First-principles data

compound & space group & case & method & remark & result & experimental value \\
\hline
galena (PbS) & Fm-3m & (110) surface, 4.2 Å film & PBEsol & - & ionization potential 4.9 eV & PbS (Fm-3m): ionisation energy = 5 eV (photoemission threshold) \\
Sc$_{2}$ZrAs$_{2}$Se$_{2}$ & Pmmm, orthorhombic & S$_\text{Se}$ (next to 2 Sc and 2 Zr), sublattice concentration 1/8 & LDA & - & density of states within about 0.4 eV of the Fermi level 0.361 states/eV per atom & - \\
spinel cobalt(II) chromite & - & - & PBE & not the ground state & density 5.072 g/cm³; mean distance to the nearest neighbour 1.992 Å; lattice constant a 8.408 Å; mean distance from Cr to its 6 nearest neighbours 2.012 Å & density = 5.14 g/cm³ (298 K), a = 8.32 Å (spinel) \\
tantalum monophosphide & I4$_{1}$md, tetragonal & vanadium dopant on a tantalum site, sublattice concentration 1/18 & PET-MAD-S 1.6 (machine-learned potential) & - & substitution energy 0.3 eV & - \\
Al$_{2}$B$_{3}$P$_{5}$ & Cm, monoclinic & (010) surface plane, 5.1 Å thin film & HSE06@PBE & - & electron affinity 4.7 eV & - \\
yttrium tantalum niobium oxide Y$_{2}$TaNbO$_{8}$ & P$\bar{1}$, triclinic & - & MACE-MPA-0 (machine-learned potential) & doubtful: the cell and its end members may not have kept one structure & energy of mixing from YNbO4 and YTaO4 in the P21/c structure -0.253 meV/atom & - \\
InGa$_{4}$P$_{2}$Sb$_{3}$ & Imm2, orthorhombic & - & PET-MAD-S 1.6 (machine-learned potential) & - & formation energy -0.3 eV/atom & - \\
scandium orthoniobate & Pmc2$_{1}$, orthorhombic & Zr$_\text{Nb}$, sublattice concentration 1/4 & PBE & - & lattice constant a 3.384 Å; lattice constant b 5.427 Å; lattice constant c 7.520 Å; mean distance from the doped site to its 7 nearest neighbours 2.176 Å; change in volume per atom 2.109 % & - \\
BiSbSeTe$_{2}$ & P2/m, monoclinic & - & r2SCAN+D3(BJ) & - & hole mass (harmonic mean over directions) 0.165 m_e & - \\
brookite TiO2 & Pbca & - & HSEsol & - & calculated band gap 3.7 eV & band gap = 3.23 eV (brookite) \\
rubidium manganese sulfide Rb$_{2}$MnS$_{2}$ & Ibam, orthorhombic & - & r²SCAN & not the ground state & calculated widest gap near the Fermi level 2.079 eV; calculated gap between filled and empty levels 2.079 eV & - \\
Sc2InGaO6 & R3 & - & PBEsol & doubtful & hole mass (harmonic mean over directions) 1.445 m_e & - \\
cesium rubidium oxide CsRbO$_{2}$ & Imm2, orthorhombic & (100) surface plane, 4.2 Å thin film & HSE06@PBE & - & calculated band gap 2.4 eV & - \\
CdZnGeO$_{4}$ & Pmma, orthorhombic & - & LDA & - & electron effective mass 0.19 m_e & - \\
TiHfCN & R3m & neutral C vacancy, 28-atom cell & PBEsol & - & mean outward shift of the defect site's first shell of neighbours 0.100 Å; largest shift of a host atom 0.136 Å & - \\
NaBiAsBr & R3m, rhombohedral & - & LDA & doubtful: it includes the strain energy of another functional's geometry & formation energy -0.8 eV/atom & - \\